| crystal | method | remark | result |
|---|---|---|---|
| P213 RuSi(100) on R-3m BaGeF6(01-12) | r2SCAN+rVV10 with HSE06 band edges | - | VBO (RuSi relative to BaGeF<sub>6</sub>) 6.20 eV; CBO (RuSi relative to BaGeF<sub>6</sub>) -1.66 eV |
| tetragonal MgF<sub>2</sub>(110)/orthorhombic BaSiO<sub>3</sub>(001) heterojunction, lattice match 2 | r2SCAN+rVV10 with HSE06 band edges | - | VBO (MgF<sub>2</sub> relative to BaSiO<sub>3</sub>) -3.15 eV; CBO (MgF<sub>2</sub> relative to BaSiO<sub>3</sub>) 0.0207 eV |
| I41/amd HfSiO4(101) on Fd-3m Si(110), fit 2 | r2SCAN+rVV10 with HSE06 band edges | - | VBO (HfSiO<sub>4</sub> relative to Si) -2.97 eV; CBO (HfSiO<sub>4</sub> relative to Si) 3.21 eV |
| rhombohedral GaBO<sub>3</sub>(10-11)/tetragonal Sr<sub>4</sub>P<sub>2</sub>O(001) heterojunction, lattice match 2 | r2SCAN+rVV10 with HSE06 band edges | - | VBO (GaBO<sub>3</sub> relative to Sr<sub>4</sub>P<sub>2</sub>O) -4.77 eV; CBO (GaBO<sub>3</sub> relative to Sr<sub>4</sub>P<sub>2</sub>O) -0.372 eV |
| orthorhombic BaZnOS(010)/rhombohedral AgInO<sub>2</sub>(11-20) heterojunction | r2SCAN+rVV10 with HSE06 band edges | - | VBO (BaZnOS relative to AgInO<sub>2</sub>) 0.221 eV; CBO (BaZnOS relative to AgInO<sub>2</sub>) 1.98 eV |
| cubic CdTe(110)/monoclinic NdPO<sub>4</sub>(001) heterojunction | r2SCAN+rVV10 with HSE06 band edges | 4f levels left out | VBO (CdTe relative to NdPO<sub>4</sub>) 3.45 eV; CBO (CdTe relative to NdPO<sub>4</sub>) -2.78 eV |
| tetragonal BaSrTi<sub>2</sub>O<sub>6</sub>(100) [perovskite (110)]/cubic Si(100) heterojunction, lattice match 4 | r2SCAN+rVV10 with HSE06 band edges | - | VBO (BaSrTi<sub>2</sub>O<sub>6</sub> relative to Si) -2.88 eV; CBO (BaSrTi<sub>2</sub>O<sub>6</sub> relative to Si) -0.694 eV |
| tetragonal TeO<sub>2</sub>(110)/rhombohedral RbLaSe<sub>2</sub>(0001) heterojunction, lattice match 2 | r2SCAN+rVV10 with HSE06 band edges | - | VBO (TeO<sub>2</sub> relative to RbLaSe<sub>2</sub>) -1.36 eV; CBO (TeO<sub>2</sub> relative to RbLaSe<sub>2</sub>) -0.101 eV |